Computed values

a TiGeO₄(110) slab [Cmmm] (outermost layer O, subsurface Ti, from the bulk band edges) was studied in r2SCAN meta-GGA, where its ionization potential (IP) equals 8.01 eV.